crystal	space group	case	functional	result
Ca<sub>3</sub>Hg<sub>2</sub>Ga	P4/mmm	lattice fixed to that of Ca<sub>3</sub>Ag<sub>2</sub>Ga	HSE	lowest Γ-point phonon frequency excluding acoustic modes (imaginary reported as negative) 48.32 cm-1
aluminum niobate	Pnc2	-	r²SCAN	lowest Γ-point phonon frequency excluding acoustic modes (imaginary reported as negative) 147.8 cm-1
H<sub>2</sub>HgNCl	Pmma	ε_[010] = +1%, uniaxial	MACE-MPA-0+D3(BJ) (machine-learned potential)	lowest Γ-point phonon frequency excluding acoustic modes (imaginary reported as negative) 38.00 cm-1
Pb<sub>3</sub>SnSeTe<sub>3</sub>	P4/mmm	under biaxial strain of +3% in the (001) plane	GAM	lowest Γ-point phonon frequency excluding acoustic modes (imaginary reported as negative) -81.34 cm-1
ZrV<sub>5</sub>W<sub>2</sub>	I4/mmm	-	PET-MAD-S 1.6 (machine-learned potential)	lowest Γ-point phonon frequency excluding acoustic modes (imaginary reported as negative) 124.2 cm-1
La<sub>4</sub>Te<sub>3</sub>SeS<sub>3</sub>	C2	-	r²SCAN	lowest Γ-point phonon frequency excluding acoustic modes (imaginary reported as negative) 14.47 cm-1; average ε<sub>∞</sub> 6.613; mean long-wavelength refractive index 2.572
V<sub>5</sub>Pb	Cmmm	-	GGA-PBEsol	lowest Γ-point phonon frequency excluding acoustic modes (imaginary reported as negative) 110.3 cm-1
LiLuS<sub>2</sub>	R-3m	-	GGA-PBEsol	lowest Γ-point phonon frequency excluding acoustic modes (imaginary reported as negative) 157.2 cm-1; average ε<sub>∞</sub> 6.321; mean κ<sub>lat</sub> (T = 300 K) 3.623 W/(m·K); κ<sub>L</sub> (⊥ c, 300 K) 4.773 W/(m·K); κ<sub>L</sub> along the c axis at 300 K 1.323 W/(m·K); orientation-averaged phonon thermal conductivity at 300 K for isotopically pure material 3.630 W/(m·K)